Sc₃FeO in Pm-3m ((111)-plane biaxial strain: -1%) was studied in PBEsol, where its net moment equals 0.23 μB/atom. Ta₂Al in P6₃/mmc was studied in rev-vdW-DF2, where its density of states within about 0.2 eV of the Fermi level equals 0.654 states/eV per atom. Within r2SCAN, La3CuGe3 in Imm2 (-3% biaxial strain in the (001) plane) is found to have a lowest optical phonon at the zone centre (negative if imaginary) of 57.53 cm⁻¹. wurtzite MgSe in P63mc (+1.2% biaxial strain in the (11-20) plane) was studied in r2SCAN-L, where its theoretical band gap equals 3.10 eV. In the lab, unstrained MgSe (zincblende, F-43m) shows a band gap of 4.0 eV. Within r2SCAN+D3(BJ), AgCuHgSnS₄ in I-4 ((100)-plane biaxial strain: +1%) is found to have a volume of 22.7 Å³/atom. Within PBEsol, K₂AlO₂F in P-3m1 is found to have a lowest optical phonon at the zone centre (negative if imaginary) of 115.1 cm⁻¹. Within PET-OMat-S (machine-learned potential), Pb3STeSe in C2/m is found to have a shear modulus (Hill average) of 22.78 GPa, a Young's modulus (Hill average) of 58.30 GPa, a highest zone-centre vibration of the computed cell of 180.7 cm⁻¹, an energy of mixing from Pb3STe2 and Pb3SSe2 in the P-3m1 structure of 9.588 meV/atom, a Poisson's ratio (Hill average) of 0.280 and a longitudinal speed of sound in a polycrystal of 3.100 km/s. Nb₄Si₃GeSe₄ in I-42m was studied in rVV10 (remark: doubtful: the reference from which the result counts may be unsound), where its energy of mixing from NbSiSe and NbGeSe in the P4/nmm structure equals 2.390 meV/atom. Within r2SCAN+rVV10, ScPdSn in F-43m is found to have a density of states within about 0.2 eV of the Fermi level of 0.852 states/eV per atom, a mean Fermi velocity of 3.756 10⁵ m/s, a Drude plasma energy (mean over directions) of 4.349 eV and a resistivity times mean free path, ρλ (mean over directions) of 11.73 10⁻¹⁶ Ω m². Within PET-OMAD-S (machine-learned potential), Pt₄Al₇Sn in P-43m is found to have a bulk modulus of 125 GPa. Within GFN1-xTB (tight binding), InAl₂P₂As in P3m1 is found to have an elastic constant C44 of 20.90 GPa, a Poisson's ratio (Hill average) of 0.327, a Vickers hardness (empirical estimate) of 3.886 GPa, a longitudinal speed of sound in a polycrystal of 5.224 km/s, a transverse speed of sound in a polycrystal of 2.649 km/s and an elastic Debye temperature of 310.5 K. Within TM, C54 TiSi2 in Fddd (+1.2% uniaxial strain along [100]) is found to have a density of states within about 0.2 eV of the Fermi level of 0.360 states/eV per atom, an energy relative to the unstrained cell of 1.921 meV/atom and a uniaxial stress, positive in tension of 3.928 GPa. Within MS1, orthorhombic V₂O₅ in Pmmn (under biaxial strain of +3% in the (100) plane, other dimensions fixed) is found to have an energy relative to the unstrained cell of 9.444 meV/atom and a mean in-plane stress, positive in tension of 3.831 GPa. Within PET-OMat-S (machine-learned potential), HfTiMoNi in P4mm is found to have a volume of 16.0 Å³/atom. zinc-blende CdS in F-43m (-1% uniaxial strain along [110]) was studied in LDA+SOC, where its theoretical smallest direct gap equals 0.795 eV. Experimentally, unstrained CdS (sphalerite, F-43m) has a band gap of 2.42 eV (298 K). Sn₇Ge₃PbSi in P3m1 was studied in PBEsol+D3, where its density of states within about 0.4 eV of the Fermi level equals 0.101 states/eV per atom.